Simulation summary

| Formula | Symmetry | Functional | Remark | Formation energy [eV per atom] |
|---|---|---|---|---|
| Au5 Ni3 | P4mm | DFT-PBE | - | 0.05 |
| Na2NI | P-6m2 | PET-MAD-S 1.6 (machine-learned potential) | - | -0.73 |
| TiMoN2 | P-6m2 | DFT-PBE | - | -1.03 |
| IrPt2NiSi4 | Pm | DFT-r2SCAN | doubtful: it includes the strain energy of another functional's geometry | -0.66 |
| C1 N1 Nb1 Ta1 | Pmm2 | DFT-PBEsol | doubtful: it includes the strain energy of another functional's geometry | -0.95 |
| Mo4 S4 Se1 Te3 | Cm | SevenNet-l3i5+D3(BJ) (machine-learned potential) | - | -0.65 |
| Ga2S2Te | I41md | rev-vdW-DF2 | - | -0.63 |
| Ge1 O8 Si2 Sn1 | Pmmm | DFT-PBEsol | - | -2.19 |
| Ge1 Si1 | P6<sub>3</sub>/mmc | DFT-PBEsol | doubtful: it includes the strain energy of another functional's geometry | 0.28 |
| Co2 Rh1 | C2/m | WC | doubtful: it includes the strain energy of another functional's geometry | 0.09 |
| BiSbSeTe2 | Cm | DFT-r2SCAN | doubtful: it includes the strain energy of another functional's geometry | -0.22 |
| Hf1 Mo1 N3 Ti1 | P3m1 | DFT-PBE | doubtful: it includes the strain energy of another functional's geometry | -1.13 |
| Pd1 Pt1 Si1 | F-43m | r²SCAN+rVV10 | doubtful: it includes the strain energy of another functional's geometry | -0.71 |
| N2 Ta1 Ti1 | P4/mmm | LAK | doubtful: it includes the strain energy of another functional's geometry | -1.36 |
| Al1 Mo1 Ru2 | Fm-3m | DFT-PBE | - | -0.29 |
| B2 Co1 Ni1 | I-4m2 | DFT-PBE | - | -0.32 |